DFT-r2SCAN predicts that La2Am (space group R-3m, No. 166) has a ħω_p of 2.92 eV, a Fermi-surface rms average of v_F of 3.69 ×10⁵ m/s, a λ × ρ_0 of 22.9 ×10⁻¹⁶ Ω m², a ħω_p,min of 2.90 eV, a largest principal plasma frequency of 2.96 eV and a resistivity–mean free path product along the best axis of 22.5 ×10⁻¹⁶ Ω m².

DFT-r2SCAN gives ScPdGa4 (space group Cmcm, No. 63) a ħω_p of 4.29 eV, a Fermi-surface rms average of v_F of 6.83 ×10⁵ m/s, a λ × ρ_0 of 19.2 ×10⁻¹⁶ Ω m², a ħω_p,min of 3.28 eV, a largest principal plasma frequency of 5.39 eV and a resistivity–mean free path product along the best axis of 12.3 ×10⁻¹⁶ Ω m².